Calculated properties

| crystal | space group | theory | result |
|---|---|---|---|
| Pd3Bi2AlCl2 | I-4m2 | PBE+D3(BJ) | density 7.958 g/cm³; mean distance to the nearest neighbour 2.699 Å; lattice constant a 3.620 Å; lattice constant c 26.60 Å; mean distance from the Cl site to its 2 nearest neighbours 2.774 Å |
| TaV2ReS8 | P2/m | r²SCAN+D3(BJ) | density 5.580 g/cm³; mean distance to the nearest neighbour 2.367 Å; lattice constant a 5.599 Å; lattice constant b 3.230 Å; lattice constant c 12.09 Å; β of the conventional cell 98.97 ° |